orthorhombic Ta6NbAl in I2_12_12_1, temperature: 300 by self-consistent phonons (a learned potential corrected by PBEsol, on DFT's structure as the potential relaxed it when warm) => lowest static frequency in the superlattice at 300 K by SCPH in a potential corrected to PBEsol 32 cm⁻¹, static frequency of the softest mode that doubles the cell at 300 K by SCPH in a potential corrected to PBEsol 56 cm⁻¹, static frequency of the lowest optical mode at Γ at 300 K by SCPH in a potential corrected to PBEsol 84 cm⁻¹, anharmonicity σ at 300 K by SCPH in a potential corrected to PBEsol 0.13, volume at 300 K by SCPH in a potential corrected to PBEsol 17.59 Å³ per atom, vibrational free energy at 300 K by SCPH in a potential corrected to PBEsol -30.6 meV per atom
rhombohedral Pb2AcF7 in R3m, temperature: 300 by self-consistent phonons (a learned potential corrected by PBEsol, on DFT's structure as the potential relaxed it when warm) => lowest static frequency in the superlattice at 300 K by SCPH in a potential corrected to PBEsol -61 cm⁻¹, static frequency of the lowest optical mode at Γ at 300 K by SCPH in a potential corrected to PBEsol 28 cm⁻¹, static frequency of the lowest optical mode at Γ, if it's polar, at 300 K by SCPH in a potential corrected to PBEsol 28 cm⁻¹, anharmonicity σ at 300 K by SCPH as relaxed by a learned potential corrected to PBEsol 0.44, volume at 300 K by SCPH in a potential corrected to PBEsol 16.42 Å³ per atom
tetragonal Nb2Ni in I4/mcm, temperature: 300 by self-consistent phonons (a learned potential corrected by PBEsol, on DFT's structure as the potential relaxed it when warm) => lowest static frequency in the superlattice at 300 K by SCPH in a potential corrected to PBEsol 60 cm⁻¹, static frequency of the softest mode that doubles the cell at 300 K by SCPH in a potential corrected to PBEsol 77 cm⁻¹, static frequency of the lowest optical mode at Γ at 300 K by SCPH in a potential corrected to PBEsol 111 cm⁻¹, anharmonicity σ, with zero-point motion, at 300 K by SCPH in a potential corrected to PBEsol 0.15, volume at 300 K by SCPH in a potential corrected to PBEsol 15.35 Å³ per atom, vibrational free energy at 300 K by SCPH in a potential corrected to PBEsol -15.1 meV per atom